crystal & space group & theory & remark & average of the 8 shortest interatomic distances from the Co site [Å] \\
\hline
monoclinic W$_7$Co & #12 & DFT (r2SCAN) & not the ground state & 2.722 \\
PtCoGeSi & P21/m & DFT-PBE & - & 2.465 \\